diamond cubic silicon (Fd-3m), Co substitutional, most favourable atomic arrangement for each defect charge by HSE → variation in defect formation energy with Fermi level at the top of the valence band, charge state -2, isotropic volume change of -1.5% -4 meV, variation in defect formation energy with Fermi level at the top of the valence band, charge state -2, isotropic volume change of +1.5% -1 meV, formation energy at -1% strain under [110] uniaxial stress relative to the unstrained crystal, charge state -2, energetically most favourable orientation, Fermi level at the valence band maximum -151 meV, formation energy at +1% strain under [110] uniaxial stress relative to the unstrained crystal, charge state -2, energetically most favourable orientation, Fermi level at the valence band maximum -81 meV
monoclinic HfO2 (P21/c), F on O's site next to a vacancy of O, in its lowest form at each charge by HSE (remark: the pair may not be bound; the supercell may bias an open shell's anisotropy; not checked against measurements) → variation in defect formation energy with Fermi level at the top of the valence band, charge state +2, isotropic volume change of -1.5% -32 meV, variation in defect formation energy with Fermi level at the top of the valence band, charge state +2, isotropic volume change of +1.5% -3 meV, strain-induced shift in formation energy under -2% in-plane biaxial strain on (001), q = +2, E_F = E_VBM -206 meV, strain-induced shift in formation energy under +2% in-plane biaxial strain on (001), q = +2, E_F = E_VBM 25 meV, change in defect formation energy at -1% strain under uniaxial stress along [100], charge state +2, Fermi level at the VBM -72 meV, change in defect formation energy at +1% strain under uniaxial stress along [100], charge state +2, Fermi level at the VBM 62 meV
IGZO (P2/m), Zn-on-In antisite, cations ordered, energetically most favourable configuration at each charge by HSE (remark: not checked against measurements) → variation in defect formation energy with Fermi level at the top of the valence band, charge state -1, isotropic volume change of -1.5% -78 meV, variation in defect formation energy with Fermi level at the top of the valence band, charge state -1, isotropic volume change of +1.5% 71 meV, strain-induced shift in formation energy under -2% in-plane biaxial strain on (001), q = -1, E_F = E_VBM -106 meV, strain-induced shift in formation energy under +2% in-plane biaxial strain on (001), q = -1, E_F = E_VBM 32 meV, change in defect formation energy at -1% strain under uniaxial stress along [100], charge state -1, Fermi level at the VBM -28 meV, change in defect formation energy at +1% strain under uniaxial stress along [100], charge state -1, Fermi level at the VBM 24 meV